Calculations on a neutral In self-interstitial in ordered Ag3In0.5Al0.5 (No. 148) (32-atom supercell, referenced to the pure elements) with r²SCAN yield a formation energy E_f of 0.08 eV.

Calculations on a neutral H interstitial defect in Pt3B (No. 17) (platinum-rich, 32 atoms/cell) with r²SCAN yield a formation energy E_f of 0.25 eV.

Calculations on a neutral Al vacancy in LaAu4ZnAl2 (R-3m) (32-atom cell, from the pure elements) with optB88-vdW (remark: doubtful: it includes the strain energy of another functional's geometry) yield a formation energy E_f of 1.37 eV.

Calculations on a neutral Nb vacancy (site 3 of 3) in TaNbCN (P3m1) (48-atom cell, from the pure elements) with r²SCAN yield a formation energy E_f of 3.73 eV.

With r²SCAN+D3(BJ), we obtain for a neutral Ga-site vacancy (next to 2 Ga and 10 V) in V5Ga3 (No. 119) (vanadium-rich, 32 atoms/cell) a formation energy E_f of 2.51 eV.

With OFR2, we obtain for a neutral Zr-site vacancy in Tl2ZrSe3 (No. 11) (24-atom supercell, referenced to the pure elements) (remark: doubtful: it includes the strain energy of another functional's geometry) a formation energy E_f of 6.70 eV.

Calculations on neutral antisite Pt on the Ca sublattice in CaPtAl (No. 57) (24-atom supercell, referenced to the pure elements) with HSE06 (remark: doubtful: it includes the strain energy of another functional's geometry) yield a formation energy E_f of 0.86 eV.

Calculations on a neutral Ga-site vacancy (4-fold site) in ZnGa5O8 (No. 119) (28-atom supercell, referenced to the pure elements) with r²SCAN yield a formation energy E_f of 1.46 eV.

Calculations on a neutral Mg-site vacancy in BaMgAg (No. 129) (24-atom supercell, referenced to the pure elements) with r²SCAN yield a formation energy E_f of 0.91 eV.

Calculations on a neutral As-site vacancy (8-fold site) in BaSrZnAs2 (No. 36) (30-atom supercell, referenced to the pure elements) with r²SCAN yield a formation energy E_f of 3.43 eV.

Calculations on neutral antisite Ag on the Cu sublattice in AgCu2BiF8 (No. 97) (24-atom supercell, referenced to the pure elements) with HSE06 (remark: doubtful: it includes the strain energy of another functional's geometry) yield a formation energy E_f of 2.29 eV.

Calculations on a neutral Ca self-interstitial in CaPd2Ga3 (No. 191) (36-atom supercell, referenced to the pure elements) with SG4 (remark: doubtful: it includes the strain energy of another functional's geometry) yield a formation energy E_f of 1.34 eV.

With r²SCAN, we obtain for neutral antisite In on the Au sublattice in Au3In (No. 221) (gold-rich, 32 atoms/cell) a formation energy E_f of 0.59 eV.

With PBEsol, we obtain for a neutral Al-site vacancy (next to 8 Al and 4 Ti) in TiAgAl2 (No. 99) (32-atom supercell, referenced to the pure elements) a formation energy E_f of 1.68 eV.

Calculations on neutral antisite Ni on the Al sublattice (next to 6 Al, 2 Cu, 2 Ni and 4 Pt) in Pt2Ni3CuAl6 (No. 38) (24-atom supercell, referenced to the pure elements) with PET-OMat-S (machine-learned potential) yield a formation energy E_f of 0.66 eV.

Calculations on neutral antisite Hg on the Te sublattice (site 1 of 6) in Cd5HgTe6 (No. 1) (24-atom supercell, referenced to the pure elements) with PBEsol yield a formation energy E_f of 2.35 eV.